Computed values

At the r2SCAN + spin-orbit coupling level, orthorhombic Hf4CoRu3 (No. 47) shows a magnetocrystalline anisotropy constant of 0.081 MJ/m³ and an E_MCA of 0.067 meV per magnetic atom.
According to r2SCAN + spin-orbit coupling, monoclinic MnNi4Sb (No. 12) has a magnetocrystalline anisotropy constant of 0.65 MJ/m³ and an E_MCA of 0.30 meV per magnetic atom.
According to r2SCAN + spin-orbit coupling, tetragonal Fe4Rh4Pt5 (No. 87) has a magnetocrystalline anisotropy constant of -4.57 MJ/m³ and an E_MCA of -1.3 meV per magnetic atom.
At the r2SCAN + spin-orbit coupling level, TiV2Se4 (C2/m) shows a magnetocrystalline anisotropy constant of 0.058 MJ/m³ and an E_MCA of 0.025 meV per magnetic atom.
At the r2SCAN + spin-orbit coupling level, orthorhombic ScMnPt2 (No. 47) shows a magnetocrystalline anisotropy constant of 2.16 MJ/m³ and an E_MCA of 0.88 meV per magnetic atom.
At the r2SCAN + spin-orbit coupling level, tetragonal Y3Co4B4C3 (No. 139) shows a magnetocrystalline anisotropy constant of -0.90 MJ/m³ and an E_MCA of -0.23 meV per magnetic atom.
According to r2SCAN + spin-orbit coupling, tetragonal FeNi2Ga3 (No. 123) has a magnetocrystalline anisotropy constant of 0.030 MJ/m³ and an E_MCA of 0.014 meV per magnetic atom.
At the r2SCAN + spin-orbit coupling level, tetragonal NbCo3In2 (No. 123) shows a magnetocrystalline anisotropy constant of 0.16 MJ/m³ and an E_MCA of 0.030 meV per magnetic atom.
According to r2SCAN + spin-orbit coupling, tetragonal TiVCrMn (No. 99) has a magnetocrystalline anisotropy constant of -0.15 MJ/m³.
At the r2SCAN + spin-orbit coupling level, TlMnCrCl6 (P312) shows a magnetocrystalline anisotropy constant of -0.047 MJ/m³ and an E_MCA of -0.035 meV per magnetic atom.
According to r2SCAN + spin-orbit coupling, tetragonal HfCo2Ga5 (No. 139) has a magnetocrystalline anisotropy constant of -0.18 MJ/m³ and an E_MCA of -0.064 meV per magnetic atom.
According to r2SCAN + spin-orbit coupling, Co11Ni4 (P42/mnm) has a magnetocrystalline anisotropy constant of -1.02 MJ/m³ and an E_MCA of -0.069 meV per magnetic atom.
According to r2SCAN + spin-orbit coupling, tetragonal SrZn2MnF8 (No. 82) has a magnetocrystalline anisotropy constant of -0.011 MJ/m³ and an E_MCA of -0.010 meV per magnetic atom.
At the r2SCAN + spin-orbit coupling level, monoclinic HfVSe4 (No. 12) shows a magnetocrystalline anisotropy constant of 0.28 MJ/m³ and an E_MCA of 0.24 meV per magnetic atom.
At the r2SCAN + spin-orbit coupling level, trigonal Fe2Si (No. 164) shows a magnetocrystalline anisotropy constant of -0.44 MJ/m³ and an E_MCA of -0.058 meV per magnetic atom.
At the r2SCAN + spin-orbit coupling level, L21 Fe2VSn shows a magnetocrystalline anisotropy constant of -0.11 MJ/m³ and an E_MCA of -0.019 meV per magnetic atom.
According to r2SCAN + spin-orbit coupling, ScTaFe2 (P4/mmm) has a magnetocrystalline anisotropy constant of 2.34 MJ/m³ and an E_MCA of 0.43 meV per magnetic atom.
According to r2SCAN + spin-orbit coupling, Ni7Rh2Cu2 (P-1) has a magnetocrystalline anisotropy constant of 0.21 MJ/m³, an E_MCA of 0.018 meV per magnetic atom, an anisotropy field of 0.83 T, a hardness parameter κ of 0.81 and an upper bound on (BH)_max of 81 kJ/m³.
At the r2SCAN + spin-orbit coupling level, Co3PdGa4 (Pmmm) shows a magnetocrystalline anisotropy constant of 0.032 MJ/m³ and an E_MCA of 0.0067 meV per magnetic atom.
At the r2SCAN + spin-orbit coupling level, V6FeRh (Cmmm) shows a magnetocrystalline anisotropy constant of 0.059 MJ/m³ and an E_MCA of 0.0054 meV per magnetic atom.
According to r2SCAN + spin-orbit coupling, HfFeAl (P-62m) has a magnetocrystalline anisotropy constant of 1.79 MJ/m³ and an E_MCA of 0.53 meV per magnetic atom.
At the r2SCAN + spin-orbit coupling level, rhombohedral YHf2Co9 (No. 166) shows a magnetocrystalline anisotropy constant of 1.13 MJ/m³, an E_MCA of 0.13 meV per magnetic atom, an anisotropy field of 3.4 T, a hardness parameter κ of 1.44 and an upper bound on (BH)_max of 136 kJ/m³.
At the r2SCAN + spin-orbit coupling level, RhPt6Sb (P4/mmm) shows a magnetocrystalline anisotropy constant of -4.36 MJ/m³ and an E_MCA of -3.4 meV per magnetic atom.
According to r2SCAN + spin-orbit coupling, tetragonal CoRh4CuGa2 (No. 123) has a magnetocrystalline anisotropy constant of -0.24 MJ/m³ and an E_MCA of -0.16 meV per magnetic atom.
At the r2SCAN + spin-orbit coupling level, tetragonal MnNi3Ga2 (No. 123) shows a magnetocrystalline anisotropy constant of -0.50 MJ/m³ and an E_MCA of -0.22 meV per magnetic atom.
According to r2SCAN + spin-orbit coupling, NbFe9Al2 (P4/mmm) has a magnetocrystalline anisotropy constant of -0.37 MJ/m³ and an E_MCA of -0.038 meV per magnetic atom.
According to r2SCAN + spin-orbit coupling, tetragonal Ti5Fe4Co (No. 123) has a magnetocrystalline anisotropy constant of 0.040 MJ/m³ and an E_MCA of 0.0065 meV per magnetic atom.
According to r2SCAN + spin-orbit coupling, tetragonal Ca2Fe6P5 (No. 139) has a magnetocrystalline anisotropy constant of 0.36 MJ/m³ and an E_MCA of 0.074 meV per magnetic atom.
At the r2SCAN + spin-orbit coupling level, tetragonal V5W4Pd (No. 123) shows a magnetocrystalline anisotropy constant of -0.65 MJ/m³ and an E_MCA of -0.29 meV per magnetic atom.
At the r2SCAN + spin-orbit coupling level, Ti2Se3 (R-3) shows a magnetocrystalline anisotropy constant of 0.0059 MJ/m³ and an E_MCA of 0.0076 meV per magnetic atom.
At the r2SCAN + spin-orbit coupling level, triclinic Sr6Cr2RuO12 (No. 2) shows a magnetocrystalline anisotropy constant of 0.14 MJ/m³ and an E_MCA of 0.081 meV per magnetic atom.
At the r2SCAN + spin-orbit coupling level, wolframite-type FeVO4 (No. 13) shows a magnetocrystalline anisotropy constant of 0.18 MJ/m³ and an E_MCA of 0.067 meV per magnetic atom.